We ran r²SCAN on R3m InGaZnO4 with Lu substituted for 6.25% of the Zn atoms (7.7×10²⁰ cm⁻³) (crystalline, separate Ga and Zn layers, periodic dopants (q = 0), undoped r2SCAN cell, w/o SOC) (remark: the same calculation in HSE06 missed its lab check) and found that its Fermi level above the valence band edge is 2.805 eV, its rise of the absorption edge is 1.064 eV, its optical effective mass of the electrons is 0.393 m_e and its unscreened plasma energy is 1.64 eV.